Compound; Space group; Theory; σ_abs/V for a small spherical nanoparticle in water at λ = 400–700 nm [μm²/μm³]; σ_abs/V for a small spherical nanoparticle in water at λ = 700–1350 nm [μm²/μm³]
Sc4Sr2As3O2; I4/mmm, tetragonal; r²SCAN; 9.2; 13
SnGa2Pt8; C2/m, monoclinic; r²SCAN; 17; 4.5
ScNi3Si2; P6/mmm; r²SCAN; 15; 6.9
Nb4TaSc; P-1, triclinic; r²SCAN; 15; 3.3